First-principles data

r2SCAN+U gives SnMoO4 (space group Pmn21) an E_form of -2.00 eV/atom.

r2SCAN0 predicts that BeF2 (space group P21/c) has an E_form of -3.60 eV/atom. Measurements on BeF2 (α (hexagonal, α-quartz type)) find a formation enthalpy of -245.4 kcal/mol (298 K, calorimetry plus transition enthalpy).

r2SCAN+rVV10 predicts that Cu3Sn2O5 (space group C2/m) has an E_form of -1.18 eV/atom.

DFT (r2SCAN) gives CuGa₂RhS₅ (space group P2₁/m, No. 11) an E_form of -0.71 eV/atom.

DFT (r2SCAN) gives Mn2CoZn (space group Pm-3m) an E_form of -0.17 eV/atom.

DFT (PBEsol) predicts that YTh3Cr8Al6C6 (space group Cm) has an E_form of -0.30 eV/atom.

DFT (r2SCAN) gives InWN2 (space group P-6m2) (no spin) an E_form of -0.28 eV/atom.

r2SCAN+rVV10 gives MgSbTe (space group P3m1, No. 156) an E_form of -0.65 eV/atom.

r2SCAN+rVV10 gives SbTe₃ (space group R3̄m, No. 166) an E_form of 0.03 eV/atom.

DFT (r2SCAN) gives MgBeO₂ (space group P3m1, No. 156) an E_form of -2.76 eV/atom.

r2SCAN+rVV10 gives GeSeS (space group P-4) an E_form of -0.35 eV/atom.

r2SCAN+rVV10 gives Sc₂MnAlBi (space group P2/m, No. 10) an E_form of -0.42 eV/atom.